compound  symmetry  theory  remark  highest optical phonon frequency at Γ [cm⁻¹]
ScSbSe2Te  Cm  rVV10  without LO-TO splitting  239
tungsten titanium silicide WTiSi2  Pmn21  MACE-MPA-0 (machine-learned potential)  doubtful: it relaxed to a cell whose proportions differ from the given one's by over 8%; without LO-TO splitting  403
strontium zinc bismuth hydride SrZnBiH  P3m1  PBEsol  without LO-TO splitting  1259
La-Ni-Rh-Sn compound LaNiRhSn2  P4/nmm  PET-OMat-S (machine-learned potential)  without LO-TO splitting  224